wurtzite AlN (P63mc), C on N's site next to a vacancy of Al, net spin 1 μB at charge -1 and 0 μB at charge -2; HISS (remark: one charge is never the lowest (negative U); such values missed their lab check); E_rel (q = -1, from the q = -2 geometry) 0.82 eV; Huang–Rhys S of the final charge state -1 after a vertical transition at the geometry of charge state -2 12; effective phonon energy ħΩ in charge state -1, along the -1/-2 configuration coordinate 59 meV; E_rel (q = -2, from the q = -1 geometry) 0.85 eV; Huang–Rhys S of the final charge state -2 after a vertical transition at the geometry of charge state -1 12; effective phonon energy ħΩ in charge state -2, along the -1/-2 configuration coordinate 63 meV
B1 magnesium oxide, V_Mg, net magnetization 1 μB (q = -1), 0 μB (q = -2); DD-r²SCAN (remark: such values missed their lab check); E_rel (q = -1, from the q = -2 geometry) 1.41 eV; Huang–Rhys S of the final charge state -1 after a vertical transition at the geometry of charge state -2 22; effective phonon energy ħΩ in charge state -1, along the -1/-2 configuration coordinate 56 meV; E_rel (q = -2, from the q = -1 geometry) 1.66 eV; Huang–Rhys S of the final charge state -2 after a vertical transition at the geometry of charge state -1 24; effective phonon energy ħΩ in charge state -2, along the -1/-2 configuration coordinate 64 meV
zinc-blende ZnS (F-43m, cubic), V_Zn, net magnetization 0 μB (q = 0), 1 μB (q = -1); DFT (r2SCAN) (remark: the spin is unsure; one charge is never the lowest (negative U); less sure for a partly filled level; such values missed their lab check); E_rel (q = -1, from the q = 0 geometry) 2.63 eV
rutile germania, Fe_Ge, total magnetization (μB): 4 for q = 0, 5 for q = -1, metastable minimum for q = 0; DFT (r2SCAN) (remark: a lower electronic state was found; such values missed their lab check); E_rel (q = 0, from the q = -1 geometry) 0.87 eV; Huang–Rhys S of the final charge state 0 after a vertical transition at the geometry of charge state -1 13; effective phonon energy ħΩ in charge state 0, along the 0/-1 configuration coordinate 60 meV; E_rel (q = -1, from the q = 0 geometry) 1.02 eV; Huang–Rhys S of the final charge state -1 after a vertical transition at the geometry of charge state 0 15; effective phonon energy ħΩ in charge state -1, along the 0/-1 configuration coordinate 64 meV
wurtzite gallium nitride (P63mc, hexagonal), Li_Ga–F_i, net magnetization 1 μB (q = 0), 0 μB (q = -1); DFT (r2SCAN) (remark: the same atoms are lower as another defect; from an extrapolated curve; such values missed their lab check); E_rel (q = 0, from the q = -1 geometry) 0.40 eV; Huang–Rhys S of the final charge state 0 after a vertical transition at the geometry of charge state -1 10
cubic BAs (F-43m), interstitial H, net spin 1 μB at charge 0 and 0 μB at charge -1, in a metastable form at charge -1; DFT (r2SCAN) (remark: such values missed their lab check); E_rel (q = 0, from the q = -1 geometry) 0.14 eV; Huang–Rhys S of the final charge state 0 after a vertical transition at the geometry of charge state -1 5.8; effective phonon energy ħΩ in charge state 0, along the 0/-1 configuration coordinate 24 meV; E_rel (q = -1, from the q = 0 geometry) 0.10 eV; Huang–Rhys S of the final charge state -1 after a vertical transition at the geometry of charge state 0 5.4; effective phonon energy ħΩ in charge state -1, along the 0/-1 configuration coordinate 19 meV
4H-silicon carbide (P63mc, hexagonal), C_Si–Mg_Si, hexagonal and quasi-cubic Si sites, net spin 2 μB at charge 0 and 1 μB at charge -1, metastable configuration at charge -1; hybrid DFT (HSE06) (remark: the spin is unsure; such values missed their lab check); E_rel (q = 0, from the q = -1 geometry) 0.31 eV; Huang–Rhys S of the final charge state 0 after a vertical transition at the geometry of charge state -1 4.5; effective phonon energy ħΩ in charge state 0, along the 0/-1 configuration coordinate 59 meV; E_rel (q = -1, from the q = 0 geometry) 0.39 eV; Huang–Rhys S of the final charge state -1 after a vertical transition at the geometry of charge state 0 5.3; effective phonon energy ħΩ in charge state -1, along the 0/-1 configuration coordinate 67 meV
tetragonal STO (I4/mcm, tetragonal), Pt_Ti, net magnetization 0 μB (q = 0), 1 μB (q = -1); hybrid DFT (HSE06) (remark: depends on the cell's size; may include a distortion of the host itself; such values missed their lab check); E_rel (q = 0, from the q = -1 geometry) 1.43 eV; Huang–Rhys S of the final charge state 0 after a vertical transition at the geometry of charge state -1 36; effective phonon energy ħΩ in charge state 0, along the 0/-1 configuration coordinate 34 meV; effective phonon energy ħΩ in charge state -1, along the 0/-1 configuration coordinate 32 meV; full width at half maximum of the emission band at 0 K for hole capture at charge -1 0.59 eV